## Ti₂Ga (101̄0) surface (P6₃/mmc), 11.6 Å slab
GGA-PBEsol results
surface energy: 2.35 J/m^2

## FeB-type HfSi (Pnma), (100) surface, 13.8 Å film
rVV10 results
remark: doubtful: it includes the strain energy of another functional's geometry
surface energy: 2.58 J/m^2

## ordered Sc₀.₅Al₀.₅N (P3m1), neutral V_N (next to 3 Al and 1 Sc), pure-element reservoirs, 36-atom supercell
BLYP results
remark: doubtful: it includes the strain energy of another functional's geometry
energy of formation: 4.81 eV

## hexagonal La₂O₂S (101̄1) surface, 6.2 Å slab
PBE0@PBE results
ionization energy: 5.84 eV

## CuAu-I ordered In₀.₅Ga₀.₅As (P4̄m2)
GGA-PBE results
cell parameter a: 4.215 Å
lattice parameter c: 5.997 Å

## RuIn₃ (001) surface (P4₂/mnm), 3.6 Å slab
GGA-PBE results
remark: doubtful: it includes the strain energy of another functional's geometry
surface energy: 1.17 J/m^2

## ordered Sb₂S₀.₅SeTe₁.₅, 2D sheet
GGA-PBEsol results
remark: doubtful
ionization energy: 4.86 eV

## Zr3S2Se2Te2 (C2)
r2SCAN+rVV10 results
remark: doubtful: it includes the strain energy of another functional's geometry
formation energy: -1.48 eV per atom

## trigonal SbI₃, 2D sheet, 1 ML
r2SCAN+D3(BJ) results
hole conductivity effective mass (directional harmonic mean): 1.371 m_e

## ordered Sn₀.₂₅Ge₀.₂₅Si₀.₅O₂ (Pmmm)
GGA-PBEsol results
cell parameter a: 2.868 Å
lattice parameter b: 6.264 Å
lattice parameter c: 6.274 Å
density: 5.534 g/cm³
average nearest-neighbor distance: 1.840 Å
average distance from Ge to its 6 nearest neighbors: 1.882 Å

## Al₄B₄N₄AsP₃ (P6̄m2)
PBE+D3(BJ) results
volume: 14.3 A^3/atom

## MoSSe (P63mc), sheet, 4 layers
DFT-LDA results
cleavage energy E_cl: 0.40 J/m^2

## TaW₃Mo₂ (Cm)
PET-MAD-S 1.6 (machine-learned potential) results
bulk modulus B_0: 206 GPa

## TiSiGe (100) surface (Fdd2), 6.1 Å slab
GGA-PBE results
remark: doubtful: it includes the strain energy of another functional's geometry
surface energy: 1.78 J/m^2

## ordered In₀.₆Ga₀.₂Al₀.₂P₀.₈As₀.₂ (Cm)
r²SCAN results
density: 4.448 g/cm³
average nearest-neighbor distance: 2.433 Å
cell parameter a: 13.53 Å
lattice parameter b: 4.066 Å
lattice parameter c: 9.976 Å
β angle of the conventional unit cell: 119.5 deg

## 4H-GeC (P6₃mc), N_C (site 2 of 2), 6.25% N doping, -2% biaxial strain in the (0001) plane
AM05 results
calculated maximum gap around the Fermi energy: 0.931 eV
calculated highest occupied to lowest unoccupied eigenvalue gap: 0.000 eV

## LaAgO₂ (R3̄m), Ce_La, 1 out of 7
GGA-PBE results
substitutional energy: 0.27 eV

## Ti₃MoN₂ (Imm2)
GGA-PBE results
volume: 12.6 A^3/atom

## Ru, slab cut parallel to the (111) plane, approx. thickness 11 Å, Cu instead of the outermost Ru
r²SCAN results
workfunction: 4.73 eV

## Hf3Zr2N5 (Immm)
r²SCAN results
mean density of states in a window of roughly ±0.2 eV centred on E_F: 0.292 states/eV per atom

## As₂Se₃, neutral V_Se (site 2 of 3) in a sheet, supercell size: 30 atoms, chemical potential limit: As-rich
DFT-LDA results
remark: doubtful: it includes the strain energy of another functional's geometry
energy of formation: 1.24 eV

## MgZn₂O₃ (P3m1), neutral V_O (site 3 of 6), supercell of 36 atoms
GGA-PBEsol results
average outward displacement of the defect's nearest neighbors: -0.137 Å
maximum change in position of a host atom: 0.190 Å

## Hg₂ZnTe₃ (100) surface (Imm2), 9.1 Å slab
revPBE+D3(BJ) results
ionization energy: 5.01 eV

## ZrV₂CN₂ (112̄0) surface (P3m1), 7.6 Å slab
PW91 results
remark: doubtful: it includes the strain energy of another functional's geometry
surface energy: 2.23 J/m^2